We ran DFT-PBEsol on GaY2N3 (space group Amm2, orthorhombic) (remark: doubtful: the gap is so narrow that the bands may be inverted) and found that its electron band mass is 0.16 m₀. When YCrO3 (space group Pnma) (-0.8% uniaxial strain along [100]) is calculated with vdW-DF (remark: not the ground state; doubtful: the result may have an error that comes from the set-up or the analysis), the electron band mass is 1.90 m₀. When an ultrathin sheet of WMoS3Se (+1% in-plane uniaxial strain perpendicular to the shortest lattice vector) is calculated with revTPSS, the electron band mass is 0.39 m₀. We ran r²SCAN+rVV10 on CaCO3 (space group Pmmn) (on the lattice of SrCO3) and found that its electron band mass is 2.14 m₀. When Ag2HgSiS4 (space group Pmn21, orthorhombic) is calculated with MGGAC, the electron band mass is 0.25 m₀. We ran r²SCAN+D3(BJ) on Ag2TiCl6 (space group R-3) (remark: doubtful) and found that its electron band mass is 1.98 m₀. We ran HLE16 on Li2PbSnS2Se2 (space group P-421m) and found that its electron band mass is 3.17 m₀. We ran DFT-PBEsol on MgBe2Zn3Te6 (space group P3m1, trigonal) (remark: doubtful) and found that its electron band mass is 0.15 m₀.